Simulation summary

## Hf/RuAl(110) (single adatom, bare surface)
r2SCAN+rVV10 results
remark: this method missed its lab check on barriers; the slab's magnetism may be an artefact
minimum activation energy for surface diffusion by hopping: 1.395 eV

## a single Co adatom on Mo(110) with Cu in a quarter of its top layer
RPBE results
remark: not checked against measurements; functionals disagree on its spin; the added element's arrangement is assumed
minimum activation energy for surface diffusion by hopping: 0.655 eV
exchange-mechanism migration barrier of the adatom at the surface: 0.781 eV

## individual P atom on the (100) surface of Ni
RPBE results
remark: the same calculation in r2SCAN+rVV10 missed its lab check on barriers
minimum activation energy for surface diffusion by hopping: 1.245 eV

## individual Fe atom on the (111) surface of Ir
RPBE results
remark: the same calculation in r2SCAN+rVV10 missed its lab check on barriers
minimum activation energy for surface diffusion by hopping: 0.236 eV